First-principles data

DFT (r2SCAN) gives PdCs2Se2 (Pbam) a θD^el of 150.4 K.
DFT (PBEsol) gives CoRu5Nb4 (C2/m) a θD^el of 411.7 K.
PET-MAD-S 1.6 (machine-learned potential) gives CdSn5Te6 (C2/m) a θD^el of 183.9 K.
SevenNet-l3i5 (machine-learned potential) gives Ir3S2Te4 (C2/m) a θD^el of 184.7 K.